Calculations on the gas-phase reaction Zn(acnac)2 → Zn(acnac) + acnac (acnac: 4-methylamino-3-penten-2-onato) with a collision-limit estimate on ωB97M(2)//PBE0-D3(BJ) (remark: not checked against measurements) yield a common logarithm of an upper bound on the high-pressure-limit rate constant in s⁻¹ at 200 °C of -24.8, a common logarithm of an upper bound on the high-pressure-limit rate constant in s⁻¹ at 300 °C of -16.8 and a common logarithm of an upper bound on the high-pressure-limit rate constant in s⁻¹ at 400 °C of -11.2.

With r²SCAN, we obtain for Ge DB with Ge_2O backbonding near the GeO2/Ge(001) interface (0.9 Å into the Ge from interface 1, total charge 0, reaction: Ge-H + H2O → Ge-OH + H2) (remark: one path at one site in one model; an end point may not be fully relaxed; the products have a lower arrangement; not checked against measurements) a ΔE of the final state (reference: passivated site alone at q = 0 and free H2O) of 0.62 eV.

Calculations on the electron-induced heterolytic cleavage SCl2 → SCl⁺ + Cl⁻ in the gas phase with PBE0-D3(BJ)//ωB97X-D3(BJ) (remark: not checked against measurements) yield a thermochemical reaction threshold ΔE(0 K) of 8.61 eV.

Calculations on an In atom (neighbours O at 2.07, 2.08, 2.15, 2.17 and 2.31 Å; nearest metal Zn at 2.92 Å; 3.84 Å from the defect) at an O vacancy (charge +1; the missing O was bonded to 2 In and 2 Zn; nearest metals In at 1.8 Å, In at 2.3 Å, Zn at 2.5 Å, Zn at 2.9 Å and Zn at 2.9 Å) in In-Zn-O in the amorphous phase (In:Zn at. ratio 1:3) with LAK on r2SCAN geometries (remark: not checked against measurements; a learned potential made the glass; it may ionize in a larger cell; the isotropic part lacks core polarization; this form is never the stable one in HSE06) yield a ¹¹⁵In isotropic hyperfine coupling constant of 80.0 MHz, a principal ¹¹⁵In hyperfine coupling constant of least magnitude of 79.0 MHz, a principal hyperfine parameter Aii of ¹¹⁵In (second largest in magnitude) of 80.0 MHz and a ¹¹⁵In hyperfine coupling tensor principal component (largest in magnitude) of 82.0 MHz.

Calculations on neutral loss of NH2 on electron ionization of gaseous HfCl2(NH2)2 (products: HfCl2(NH2)⁺ + NH2 + 2 e⁻) with CCSD(T)//ωB97X-D3(BJ) (remark: not checked against measurements) yield a thermochemical reaction threshold ΔE(0 K) of 11.71 eV.

With PBEsol, we obtain for a 180° ferroelectric domain wall lying in the (10-10) plane of wurtzite BeO (IDB* model of the zigzag inversion domain boundary, ε11 = ε22 = -2% (3 = polar axis)) (remark: not checked against measurements) a domain wall formation energy per unit area of 244.1 mJ/m², an areal energy barrier for rigid domain-wall motion by one step of 558.6 mJ/m² and a domain-to-domain polarization change, ΔP of 260.5 μC/cm².

With PBE0-D3(BJ), we obtain for gaseous [Sn(NEtMe)2]2 a dipole moment μ of 0.59 D, a HOMO energy level of -5.56 eV, a calculated H-L gap of 4.92 eV, a zero-point correction of 1160.9 kJ mol⁻¹, a standard molar entropy S°_m(298 K) of 738 J/(mol K) and a strongest IR band position (harmonic) of 2953 cm^-1.

Calculations on water-induced Si–C bond rupture in a low-κ organosilicate modeled as a Si(CH3)3-CH3 cluster in aqueous solution (3 further explicit waters, in pure water, dissociative path) with ωB97M-V/SMD//B3LYP-D4 (remark: this method missed its lab check; no saddle was found, so a constrained structure stands in for it) yield an electronic energy of the second transition state relative to the separated reactants (Si-O forms and H transfer) of 194.3 kJ/mol.

Calculations on 3C-SiC (space group F-43m) doped with 1.8×10²¹ cm⁻³ Sn occupying 3.7% of the C sites (regularly spaced neutral dopants, constrained to the pristine r2SCAN cell, no SO coupling) with HSE06 on r2SCAN geometries (remark: not checked against measurements; the valence band edge is ill-defined) yield a ΔE on doping of the lowest split VBM level of -0.294 eV, a spectral weight of the lowest VBM-derived level of 74 %, a change in energy with doping of the next-to-lowest level arising from valence band edge splitting of 1.535 eV and a Bloch spectral weight of the second level of the split VBM in order of increasing energy of 19 %.

Calculations on the aqueous conversion of Hf(OH)4(H2O)2, HSO4⁻ and H⁺ into Hf(SO4)(OH)2(H2O)3 plus H2O (ligand, in any protonation state: sulfate) with ωB97M-V/C-PCM//B3LYP-D4 with no outer waters and a literature proton hydration energy (remark: not checked against measurements, and ωB97M-V/SMD's mean absolute error on binding constants is 8.1 log units) yield a logarithm of the equilibrium constant (log_10 K) at 25 °C of 8.7.

Calculations on Ru(EtCp)2 adsorbed on bare Ni(111) (molecularly adsorbed at 1.20 per nm²) with r2SCAN+rVV10 (remark: partly dissociated, with a bond stretched by over 18%) yield a closest bonding distance of adsorbate Ru to surface Ni of 2.43 Å, a closest bonding distance of adsorbate C to surface Ni of 1.99 Å, a largest adsorption-induced change in Ru-C bond length of 2.235 Å, a largest-magnitude change in C-C bond length on adsorption (signed) of 0.072 Å and a largest adsorption-induced change in C-H bond length of 0.023 Å.

Calculations on HfO2 in the tetragonal P42/nmc structure with Y replacing 6.25% of the cations, charge-balanced by vacancies on 1.56% of the O sites (film constrained in plane to the (001) net of the polar phase, biaxially strained by 0%, own lowest-energy orientation, alloy modeled by one Hf30Y2O63 SQS) with r2SCAN+rVV10 (remark: the tetragonal cell is distorted, and is tetragonal only on average) yield an effective coordination number of yttrium of 7.2, an average bond length of Y of 2.308 Å, an effective coordination number of hafnium of 6.5, an average bond length of Hf of 2.127 Å, an effective coordination number of oxygen of 3.3 and an average bond length of O of 2.136 Å.

Calculations on a C atom (in C2H4; bonded to 2 H and C, and to Si of the surface) of reacted C2H4 (turned into C3H7 (with CH3 from the slab, on Si)) on amorphous SiO2 with 4.1 Si-CH3 groups/nm² (at a coverage of 0.69/nm²) with HSE06 ΔSCF on r2SCAN+rVV10 geometries (remark: not checked against measurements; one small patch, and a learned potential made the glass; other products may be lower) yield a C 1s binding energy minus that of C bonded to 2 H and C in gaseous C2H4 of -1.45 eV.

With HSE06 at r2SCAN's lattice, we obtain for Al on Si's site next to interstitial C in 4H-SiC (P63mc) (4H polytype, charge -1, Cs symmetry) a C–C bond length at the defect of 1.343 Å.

With harmonic transition-state theory on rev-vdW-DF2, we obtain for the bond-breaking step HCOOH* → CHOH* + oxygen adatom on ruthenium (0001) with a preadsorbed CO density of 9.8 nm⁻² (simulation cell of 1.02 nm² in the surface plane) (remark: this method missed its lab check on clean surfaces' barriers; any barrier to entering the layer is left out) a log10 of the unblocked reaction probability per gas-surface encounter at 300 °C (no blocking by the layer) of -7.6.

With r²SCAN, we obtain for an interstitial N2 molecule in amorphous In-Ga-Zn oxide (In:Ga:Zn = 1:1:2) (mean over sites beside voids, Fermi level at the conduction band minimum, against N2 gas) (remark: a learned potential made the glass; not checked against measurements; without dispersion) a defect formation energy, q = 0 of 0.78 eV.

Calculations on a single gas-phase pair of neutral Ne and Co atoms (lowest-lying state found, classical elastic scattering, repulsive part of the interaction, vs. relative kinetic energy) with scalar-relativistic MP2 (remark: not checked against measurements; less sure, as one determinant describes the pair poorly) yield a σm at 100 eV of 2.52 Å², a σm at 300 eV of 1.40 Å², a σm at 1000 eV of 0.668 Å² and a σm at 3000 eV of 0.308 Å².

With BEEF-vdW on rescaled rev-vdW-DF2 geometries, we obtain for Ge substituting for one Al atom at a depth of 2.1 Å in Al/Ni-terminated NiAl(110) (remark: the same calculation in rev-vdW-DF2 missed its lab check on pure metals) a substitutional formation energy E_form (Ge supplied by solid germanium, Al removed to solid aluminum) of 1.00 eV and an energy of segregation from the corresponding site 4.2 Å deep to this site (negative if favorable) of -0.13 eV.

Calculations on the Ta/o-Hf0.5Zr0.5O2/Ta stack in short circuit ((001)-oriented Pca2_1 film, (110)-oriented metal) (8 cation layers thick, ordered alloy, bcc Ta strained to match the film, abrupt interfaces, single domain, polarization referenced to cubic fluorite) with r2SCAN+rVV10 (remark: the same calculation in HSE06 missed its lab check) yield an electron injection barrier at the electrode from which the polarization points away of 1.22 eV, an EC − EF at the interface that the polarisation points towards of 1.58 eV, a hole injection barrier at the electrode from which the polarization points away of 3.40 eV and a hole injection barrier at the electrode to which the polarization points of 3.04 eV.

With ωB97M(2) with measured sublimation enthalpies and rev-vdW-DF2's formation energy of the solid, we obtain for the reaction Ni(dmap)2(g) + 2 SiH3Cl(g) → NiSi(s) + 2 CH3N(CH3)CH2C(CH3)O(g) + SiCl2(g) + 4 H2(g) (dmap: 1-dimethylamino-2-propoxide) (remark: the same calculation in ωB97M-V missed its lab check) a ΔH_rxn(298 K) of 1.89 eV.

With RPBE, we obtain for a single molybdenum adatom on molybdenum (110) with tin on a quarter of the top-layer lattice sites (remark: not checked against measurements; the added element's arrangement is assumed) a hopping barrier along the easiest diffusion direction of 1.510 eV and an activation energy for adatom exchange with a surface atom of 1.857 eV.

Calculations on tetragonal (P42/nmc) HfO2 with Sr on 3.12% of the cation sites and compensating vacancies on 1.56% of the O sites (clamped to the polar phase's (111) plane at -3% biaxial strain, in its own lowest orientation, one quasi-random Hf31SrO63 cell) with PBEsol (remark: the same calculation in r2SCAN+rVV10 missed its lab check; the tetragonal cell is distorted, and is tetragonal only on average) yield a mean strain-clamped static permittivity, electronic plus ionic of 23.2, a static κ normal to the film at fixed strain, fourfold axis about 55° off the film normal of 19.7, a lowest eigenvalue of the clamped static dielectric tensor of 18.4, a middle eigenvalue of the static dielectric tensor at fixed strain of 21.5 and a highest principal static k value at fixed strain of 29.8.

Calculations on the aqueous cleavage of the B-O bond of [B(OH)F2-OSiH3]⁻ (a cluster model of borosilicate glass) by acid hydrolysis with H3O⁺ (3 further explicit waters, etchant at 1 mol/L, an alternative to the lowest path found, direct path with no adduct) with ωB97M-V/SMD//B3LYP-D4 (remark: this method missed its lab check) yield a ΔG‡(25 °C, largest rise from reactants or any earlier minimum) of 65.2 kJ mol⁻¹.

With r2SCAN+rVV10, we obtain for the reaction OH* + aniline → NHPh* + H2O on wurtzite-type CoO(0001) surface with a bridging OH coverage of 5.7 nm⁻² (model of the native oxide of Co) (lateral cell area: 1.40 nm²) (remark: not checked against measurements) a final-state energy with products adsorbed, relative to reactants at infinite separation of -0.79 eV, a net reaction energy with reactants and products at infinite separation of 0.09 eV and a gaseous product desorption energy of 0.88 eV.